At the PET-OMat-S (machine-learned potential) level, cubic BaPd<sub>5</sub> (F-43m, cubic) shows a frequency of the lowest Γ-point optical mode (negative values denote imaginary frequencies) of 23.20 cm⁻¹.